| compound | symmetry | case | theory | remark | result | observed |
|---|---|---|---|---|---|---|
| orthorhombic benzene (C6H6) | - | +2.25% biaxial (010) strain at constant perpendicular cell length | rVV10 | doubtful: the cell isn't fully relaxed | harmonic average of the effective mass of holes over crystal directions 2.483 m₀; E(ε) − E(0) 0.625 meV/atom; average in-plane stress (σxx + σyy)/2 (tensile > 0) 0.435 GPa | - |
| barium strontium bismuth oxide BaSrBi4O12 | C2/m | ε_biax = +1.6% in the (001) plane | r2SCAN meta-GGA | doubtful | harmonic average of the effective mass of holes over crystal directions 4.291 m₀ | - |
| Ba2SnTeS6 | Pmn21 | - | AM05 | - | harmonic average of the effective mass of holes over crystal directions 0.992 m₀ | - |
| strontium yttrium fluoride SrYF5 | C2/c | - | r2SCAN meta-GGA | - | harmonic average of the effective mass of holes over crystal directions 2.417 m₀ | - |
| MgCd3SSe3 | P3m1 | -1.5% biaxial strain in the (0001) plane | r2SCAN meta-GGA | - | harmonic average of the effective mass of holes over crystal directions 0.375 m₀; E(ε) − E(0) 3.666 meV/atom; average in-plane stress (σxx + σyy)/2 (tensile > 0) -1.332 GPa | - |
| SnSi3O8 | Immm | uniaxial strain ε = -1.5% along [100] | r2SCAN meta-GGA | - | harmonic average of the effective mass of holes over crystal directions 1.373 m₀; E(ε) − E(0) 3.603 meV/atom; longitudinal stress in uniaxial tension (+) or compression (−) -8.522 GPa | - |
| cesium gold arsenide Cs2AuAs | Cmcm | - | DFT (PBEsol) | - | harmonic average of the effective mass of holes over crystal directions 0.803 m₀; shear modulus (VRH average) 6.07 GPa; isotropic Young's modulus in the Voigt–Reuss–Hill (VRH) scheme 16.34 GPa; Poisson's ratio (Voigt–Reuss–Hill average) 0.346; longitudinal wave velocity of the polycrystalline aggregate 2.014 km s⁻¹ | - |
| cubic SrSnO3 | Pm-3m | +3% biaxial strain in the (111) plane, other dimensions held | LDA (VWN) | - | harmonic average of the effective mass of holes over crystal directions 1.070 m₀ | - |
| PdPtSe2O6 | P-1 | uniaxial strain ε = -3% along [001] | r2SCAN+rVV10 | - | harmonic average of the effective mass of holes over crystal directions 1.932 m₀ | - |
| ScSbSeTe2 | R3m | - | r2SCAN+D3(BJ) | - | harmonic average of the effective mass of holes over crystal directions 0.402 m₀; shear modulus (VRH average) 23.24 GPa; isotropic Young's modulus in the Voigt–Reuss–Hill (VRH) scheme 57.36 GPa; elastic constant C11 82.84 GPa; elastic constant C12 23.42 GPa | - |
| gallium tantalum oxide GaTaO4 | P1 | - | DFT (PBEsol) | doubtful | harmonic average of the effective mass of holes over crystal directions 3.235 m₀ | - |
| Pb7Se3Te4 | R-3m | uniaxial strain ε = +1.6% along [0001] | r2SCAN meta-GGA | - | harmonic average of the effective mass of holes over crystal directions 0.136 m₀; E(ε) − E(0) 1.107 meV/atom; longitudinal stress in uniaxial tension (+) or compression (−) 0.709 GPa | - |
| strontium molybdenum oxide Sr2MoO5 | C2 | - | DFT (PBEsol) | doubtful | harmonic average of the effective mass of holes over crystal directions 3.081 m₀ | - |
| VAsO5 | P4/nmm | keeping the VPO5 lattice | rev-vdW-DF2 | - | harmonic average of the effective mass of holes over crystal directions 1.653 m₀; median of the optical transition energies 5.902 eV | - |
| magnesium zinc cadmium oxide Mg2ZnCdO4 | P1 | ordered P1 structure | rev-vdW-DF2 | doubtful | harmonic average of the effective mass of holes over crystal directions 1.302 m₀ | - |
| LiBSe2 | I-42d | - | r2SCAN meta-GGA | - | harmonic average of the effective mass of holes over crystal directions 0.391 m₀; median of the optical transition energies 6.384 eV | - |
| sodium lanthanum indium iodide NaLaIn2I6 | R3 | -4.5% strain along [0001], no Poisson relaxation | DFT (PBEsol) | - | harmonic average of the effective mass of holes over crystal directions 1.347 m₀; E(ε) − E(0) 4.385 meV/atom; longitudinal stress in uniaxial tension (+) or compression (−) -0.674 GPa | - |
| ScTlSe2O8 | P-3m1 | - | r2SCAN meta-GGA | doubtful | harmonic average of the effective mass of holes over crystal directions 3.498 m₀ | - |
| N | P-1 | uniaxial strain ε = +1.5% along [010] | r2SCAN+D3(BJ) | doubtful | harmonic average of the effective mass of holes over crystal directions 5.245 m₀ | - |
| NiTiO3 | R3 | - | r2SCAN meta-GGA | - | harmonic average of the effective mass of holes over crystal directions 2.310 m₀; maximum site-projected spin moment 1.637 μB | NiTiO3 (R-3): ordered moment 2.3 μB (for Ni, neutron diffraction) |
| C8O4Se2 | Pnnm | - | rVV10 | - | harmonic average of the effective mass of holes over crystal directions 0.946 m₀ | - |
| C28H12F4N4O2S2 | P-1 | external pressure of 3 GPa | HSEsol | doubtful | harmonic average of the effective mass of holes over crystal directions 1.183 m₀ | - |
| barium calcium telluride Ba4CaTe5 | R-3m | - | SCAN | - | harmonic average of the effective mass of holes over crystal directions 0.500 m₀ | - |
| lead zirconium oxide Pb4Zr3O10 | I4/mmm | - | r2SCAN meta-GGA | - | harmonic average of the effective mass of holes over crystal directions 0.634 m₀; median of the optical transition energies 6.212 eV | - |
| bismuth sulfide Bi2S3 | Pccn | ε_biax = +0.8% in the (001) plane | DFT (PBEsol) | doubtful | harmonic average of the effective mass of holes over crystal directions 0.455 m₀ | - |
| Ga2SeSTe | Cc | - | mTASK | doubtful | harmonic average of the effective mass of holes over crystal directions 0.705 m₀ | - |
| Al2STe2 | C2/m | - | DFT-LDA | - | harmonic average of the effective mass of holes over crystal directions 0.515 m₀ | - |
| SiC | P3m1 | uniaxial strain ε = -1% along [1-100] | EV93 | - | harmonic average of the effective mass of holes over crystal directions 0.658 m₀; median of the optical transition energies 7.621 eV | unstrained SiC (phase not stated): hole mass 1 m_e (mean value) |
| strontium bismuth tantalum oxide Sr2BiTaO6 | C2/m | - | SCAN | - | harmonic average of the effective mass of holes over crystal directions 0.473 m₀ | - |
| zinc aluminum selenide ZnAl2Se4 | R-3m | ε_biax = +2% in the (0001) plane | rev-vdW-DF2 | - | harmonic average of the effective mass of holes over crystal directions 0.717 m₀; E(ε) − E(0) 6.590 meV/atom; average in-plane stress (σxx + σyy)/2 (tensile > 0) 2.225 GPa | - |
| Pb2Mg2SSe3 | P4mm | +3% biaxial (110) strain at constant perpendicular cell length | DFT-LDA | - | harmonic average of the effective mass of holes over crystal directions 0.262 m₀; E(ε) − E(0) 18.47 meV/atom; average in-plane stress (σxx + σyy)/2 (tensile > 0) 3.775 GPa | - |
| C2H8Cl2N4Se2Zn | P-1 | - | DFT (PBEsol) | doubtful | harmonic average of the effective mass of holes over crystal directions 4.236 m₀ | - |